Computed values

According to r2SCAN meta-GGA, YV2Co10 (space group Immm) has a theoretical bandgap energy of 0.00 eV. According to r2SCAN meta-GGA, Sc₆CN₂S₃ (space group C2/m) has a Sc–C nearest-neighbor distance of 2.30 angstrom, a Sc–N nearest-neighbor distance of 2.30 angstrom and a Sc–S nearest-neighbor distance of 2.61 angstrom.